Task: estimate the HSE result for a Si atom (bonded to 4 Si at 2.36 to 2.42 Å; 2.4 Å from the defect's centre; 1.5 Å into the Si from the interface) at a Si vacancy (charge -1; spin moment 1 μB; 0.9 Å into the Si from the interface) in a stack of SiO2 on (111)-oriented Si (remark: one small model of the interface; the carrier is trapped on other atoms nearby).
Answer: net charge on Si from ground-state IAO population analysis -0.19 e